crystal & case & method & remark & transition-state energy relative to the adsorbed reactant [eV] & activation barrier for the back reaction starting from separately adsorbed products [eV] \\
\hline
CH4* → CH3* + H* on Mo(321) already carrying 5.4 × 10¹⁴ C adatoms/cm² & in-plane cell area 1.11 nm² & r2SCAN+rVV10//rev-vdW-DF2 & the same calculation in rev-vdW-DF2 missed its lab check on clean surfaces' barriers; the surface itself rearranges; the layer rearranges into a lower form than its reference; the layer has a lower arrangement that the search missed; counts from the reactant's rearranged layer & 0.40 & 1.83 \\